First-principles data

CoRu3Pd4Si4 in I-42m by HSE06 hybrid DFT (remark: doubtful) -> volume 14 Å³ per atom
MoAs in Cmcm by GGA-PBEsol -> volume 16 Å³ per atom
ordered Ba0.5Sr0.5In in P4/mmm by PET-MAD-S 1.6 (machine-learned potential) -> volume 36 Å³ per atom
Cd4Zn3S5Te2 in R3m, +0.5% biaxial strain parallel to (0001) by HSE06 hybrid DFT -> volume 26 Å³ per atom